We ran r²SCAN+rVV10 on CsLi2I2Cl (Cmcm) and found that its electron density of states mass is 0.40 m_e, its effective density of conduction states at 300 K is 6.2e+18 per cm³, its distance to the next conduction band is 0.12 eV, its hole mass is 1.4 m_e, its hole density of states mass is 4.0 m_e and its effective density of valence states at 300 K is 2e+20 per cm³.